According to MACE-MPA-0 (machine-learned potential), CuAu$_{3}$Ag$_{8}$ (C2/m) has a Debye temperature from elastic wave velocities of 190.7 K. According to rVV10, AlInSi$_{2}$S$_{6}$ (Cm) (remark: doubtful: the cell and its end members may not have kept one structure) has a mixing enthalpy with respect to C2/m InSiS$_{3}$ and C2/m AlSiS$_{3}$ of -5.622 meV/atom.